Q: What does r2SCAN give for cubic BaF2 (Fm-3m, no. 225) (fluorite structure, (111)[11-2] shear, other stress components relaxed)?
A: The distance between the F-F neighbours that the load stretches most (at 0% shear strain) is 3.097 Å, the distance between the F-F neighbours that the load stretches most (at 1.4% shear strain) is 3.112 Å, the distance between the F-F neighbours that the load stretches most (at 3.5% shear strain) is 3.133 Å, the distance between the F-F neighbours that the load stretches most (at 7% shear strain) is 3.168 Å, the distance between the F-F neighbours that the load stretches most (at 10.5% shear strain) is 3.202 Å and the distance between the F-F neighbours that the load stretches most (at 14% shear strain) is 3.236 Å.